DFT results

crystal & case & method & remark & result \\
\hline
hydroxylated α-Al$_{2}$O$_{3}$(0001) surface with 15.3 bridging OH groups per nm² & band of the O-H stretch of hydrogen-bonded OH bonded to two Al (the lower in wavenumber of 2 such; one mode per cell) at the reacting site after the step O-H* + Hf(OMe)4 → O-Hf(OMe)3* + MeOH, 1.4 nm² cell & r²SCAN+rVV10 & not checked against measurements; the product may have lower forms & surface-normal component of the infrared intensity per cell 280 km/mol \\
hydroxylated ($\bar{1}$11) surface of monoclinic HfO$_{2}$ with 2.3 terminal OH/nm² and 2.3 bridging OH/nm² & band of the Hf-O stretch of OH bonded to Hf (mixed with the torsion of OH bonded to Hf; 2 modes per cell) at the reacting site before the step O-H* + HfI4 → O-HfI3* + HI, 1.3 nm² cell & rev-vdW-DF2 & not checked against measurements; less sure, as it couples to atoms that were held & surface-normal component of the infrared intensity per cell 61 km/mol \\
pristine Si(001)(2×1) & band of the Ge-B stretch of BH2 bonded to two Ge (mixed with the skeletal bend at GeH bonded to B, Ge and two Si; the higher in wavenumber of 2 such; one mode per cell) at the reacting site after the step BH3(g) → BH2* + H* (at the two atoms of one dimer (bare Ge and bare Ge)), 2.4 nm² cell & PBEsol & not checked against measurements; the product may have lower forms; rough, from few k-points & sum of the two in-plane components of the infrared intensity per cell 30 km/mol \\
clean Si0.75Ge0.25(001)-2×1 & band of the antisymmetric deformation of GeH3 bonded to Si (2 modes per cell) at the reacting site after the step GeH4(g) → GeH3* + H* (at the two atoms of one dimer (bare Si and bare Si)), 2.4 nm² cell & PBEsol & not checked against measurements; the product may have lower forms & surface-normal component of the infrared intensity per cell 1.5 km/mol \\
(0001)-oriented β-Si$_{3}$N$_{4}$ with 6.0 NH$_{2}$ and 6.0 NH surface species per nm² & band of the symmetric N-H stretch of hydrogen-bonded NH2 bonded to Si (the higher in wavenumber of 2 such; 2 modes per cell) at the reacting site after the step N-MoF5* + NH3 → N-MoF4(NH2)* + HF (earlier: MoF6 binds at N-H and loses F as HF; one surface proton had also moved), 1.5 nm² cell & rev-vdW-DF2 & not checked against measurements; the product may have lower forms & surface-normal component of the infrared intensity per cell 13 km/mol \\
H-passivated Ge(001)-2×1 & band of the Ge-H stretch of GeH bonded to two Ge (one mode per cell) at the reacting site after the step H* + H* → H2(g) (with both atoms from the first of two neighbouring top atoms that aren't dimerised (GeH-H and GeH-H); each site atom also has an outer H), 2.6 nm² cell & PBEsol & not checked against measurements; the product may have lower forms & surface-normal component of the infrared intensity per cell 20 km/mol \\
α-cristobalite SiO$_{2}$(101) at a coverage of 4.9 NH$_{2}$ nm⁻² & band of the Si-N stretch of NH2 bonded to Si (mixed with the motion of the slab's own bonds; 3 modes per cell) at the reacting site before the step N-H* + Hf(NEtMe)4 → N-Hf(NEtMe)3* + HNEtMe, 1.6 nm² cell & r²SCAN+rVV10 & not checked against measurements; one of several forms of this termination & surface-normal component of the infrared intensity per cell 150 km/mol \\
clean Co(0001) & band of the up-and-down vibration of H bonded to three Co (one mode per cell) at the reacting site after the step EtSH → SEt* + H* (EtSH dissociates at a bond to H), 0.8 nm² cell & rev-vdW-DF2 & not checked against measurements; the product may have lower forms & surface-normal component of the infrared intensity per cell 0.0 km/mol \\
hydroxylated wurtzite ZnO(0001) slab carrying 5.6 bridging OH groups per square nanometer & band of the bend of OH bonded to three Zn (the higher in wavenumber of 2 such; one mode per cell) at the reacting site after the step O-H* + SiMe3(NMe2) → O-SiMe3* + HNMe2, 1.1 nm² cell & PBEsol & not checked against measurements; the slab has an unscreened polarization field; the product may have lower forms & surface-normal component of the infrared intensity per cell 0.1 km/mol \\
H-terminated Si$_{0.5}$Ge$_{0.5}$(100)-(2×1) (one H per dimer atom) & band of the bend of GeH bonded to Ge and two Si (2 modes per cell) at the reacting site after the step Si-H* + HfCl4 → Si-HfCl3* + HCl, 1.2 nm² cell & rev-vdW-DF2 & not checked against measurements; one random arrangement of the alloy; the product may have lower forms & surface-normal component of the infrared intensity per cell 0.7 km/mol \\
fluorinated monoclinic ZrO2(-111), with 18.0 F per nm² & band of the antisymmetric Zr-F stretch of F bonded to three Zr (mixed with the Zr-F stretch of F bonded to two Zr; 3 modes per cell), 1.3 nm² cell & rev-vdW-DF2 & not checked against measurements & surface-normal component of the infrared intensity per cell 3.5 km/mol \\